crystal & space group & theory & remark & heat of formation [eV/atom] \\
\hline
C13Si3 & P3m1 & PBE & doubtful: it includes the strain energy of another functional's geometry & 0.3 \\
Pb₄SSe₂Te & Cm, No. 8 & PBE & doubtful: it includes the strain energy of another functional's geometry & -0.5 \\
MgCd2PbO4 & Amm2 & MACE-MPA-0 (machine-learned potential) & - & -1.5 \\
TiRuNiAl & P4mm, No. 99 & PET-OMat-S (machine-learned potential) & - & -0.7 \\